Computed values

## SrFeN$_{3}$ [No. 63]
r2SCAN+SOC results
orbital moments (spins along b, Fe): 0.022 μB
orbital moments (spins along a, Fe): 0.015 μB

## CoNi$_{3}$Al$_{4}$ [No. 123]
r2SCAN+SOC results
orbital moments (spins along c, Co): 0.019 μB
orbital moments (spins along a, Co): 0.025 μB